Calculated properties

compound, symmetry, method, remark, E_form [eV atom⁻¹]
NbTaK₂O₆, "Fm-3m, #225", SevenNet-l3i5 (machine-learned potential), -, -2.55
Al₂Ni₂Co, "I4/mmm, #139", mBEEF, doubtful: it includes the strain energy of another functional's geometry, -0.58
PbCs₂Cl₂At₂, "I4/mmm, #139", DFT-LDA, doubtful: it includes the strain energy of another functional's geometry, -1.50
Sn₂ZrHfS₈, "I-4m2, #119", r2SCAN meta-GGA, -, -0.98
Ba₂H₃I, "P-3m1, #164", DFT (PBEsol), -, -0.99
In₄ZnCa₅, "P4/mmm, #123", DFT (PBEsol), -, -0.45
Ti5Ni4Pd2Al, Imm2, r2SCAN meta-GGA, -, -0.48
Ti4CuNiAl6, P-3m1, HSE06 hybrid DFT, doubtful, -0.49
Sn₃Ga₄Co₆Ge, "C2, #5", PET-OMat-S (machine-learned potential), -, -0.12
Cd₃STe₂, "Imm2, #44", HSE06 hybrid DFT, -, -0.64
Lu2Cu2In, P4/mbm, r2SCAN meta-GGA, -, -0.44
Zn₂Ag₂Ca, "I4/mmm, #139", r2SCAN+D3(BJ), doubtful: it includes the strain energy of another functional's geometry, -0.18
FeCo3Ni2, P3m1, DFT (PBEsol), -, 0.03
IrSc₂, "Fd-3m, #227", PET-MAD-S 1.6 (machine-learned potential), -, -0.82
InAg₆Sr₂, "P-3m1, #164", HSE06 hybrid DFT, -, -0.22
GaNiZr₄, "P4/mcc, #124", PET-OMat-S (machine-learned potential), -, -0.38
CuIr₂La₂, "Immm, #71", r2SCAN meta-GGA, -, -0.62
TiRuAgAl, I-4m2, r2SCAN meta-GGA, -, -0.29
Zn₄SiGe₃O₁₂, "P-1, #2", DFT (PBEsol), -, -1.74
C14 Ru₂Y, -, r2SCAN meta-GGA, -, -0.33
Ir₃S₈, "R-3, #148", DFT (PBEsol), -, -0.44
NiMnS₄, "Imma, #74", r2SCAN+rVV10, not the ground state, -0.63
CuYCaTe₃, "P2₁/m, #11", r2SCAN-L, doubtful: it includes the strain energy of another functional's geometry, -1.29
PtWNb₆, "I4/mmm, #139", DFT-LDA, doubtful: it includes the strain energy of another functional's geometry, -0.15